Simulation summary

crystal & symmetry & case & method & remark & result \\
\hline
magnesium aluminium oxide spinel & Fd$\bar{3}$m & Hg$_{\mathrm{Al}}$, 1 in 16 & DFT-PBEsol & - & net spin magnetic moment per cell 1 Bohr magnetons; maximum local spin moment 0.215 Bohr magnetons \\
AlLuO$_6$Y$_2$ & R$\bar{3}$ & neutral V$_{\mathrm{Y}}$, 30-atom cell & DFT (r2SCAN) & doubtful & net spin magnetic moment per cell 3 Bohr magnetons \\
lanthanum yttriate & R$\bar{3}$ & Sr$_{\mathrm{Y}}$, 1 in 6 & DFT (r2SCAN) & - & net spin magnetic moment per cell 1 Bohr magnetons; maximum local spin moment 0.128 Bohr magnetons \\
BiK$_3$Nb$_2$O$_9$ & P$\bar{3}$m1 & neutral V$_{\mathrm{K}}$ (site 2 of 2), 30-atom cell & SCAN+rVV10 & doubtful: the moment doesn't fit the electron count, so bands are partly filled on this k-mesh & net spin magnetic moment per cell 0.505 Bohr magnetons; maximum local spin moment 0.085 Bohr magnetons \\
Co$_5$Mn$_3$Ni$_2$ & P4/mmm & Ir$_{\mathrm{Co}}$ (site 3 of 3), 20% Ir & optB88-vdW & not the ground state; doubtful & net spin magnetic moment per cell 8.758 Bohr magnetons; maximum local spin moment 1.873 Bohr magnetons \\
rock salt yttrium(III) nitride & - & Pb$_{\mathrm{Y}}$, 1 in 16 & hybrid DFT (HSE06) & doubtful & net spin magnetic moment per cell 0.500 Bohr magnetons; maximum local spin moment 0.104 Bohr magnetons \\
As$_4$Co$_3$La$_2$Rh & P$\bar{4}$m2 & Sc$_{\mathrm{La}}$, 12.5% Sc & DFT-PBEsol & doubtful: the k-mesh, or the interpolation on it, may be too coarse & net spin magnetic moment per cell 2.538 Bohr magnetons; maximum local spin moment 0.704 Bohr magnetons \\
CdAt3 & C2 & Te substituting for At (site 1 of 4), 1 in 24 & MS1 & - & net spin magnetic moment per cell 1 Bohr magnetons; maximum local spin moment 0.404 Bohr magnetons \\